compound, system, functional, "d_min(W–Se), q = +6 [angstrom]", "d_min(W–Se), q = +5 [angstrom]", "d_min(W–Se), q = +3 [angstrom]", "d_min(W–Se), q = -1 [angstrom]", "d_min(W–Se), q = -2 [angstrom]", "d_min(W–Se), q = -4 [angstrom]"
antimonselite (Sb2Se3), W_i defect, HSE06, 2.29, 2.29, 2.54, 2.44, 2.53, 2.58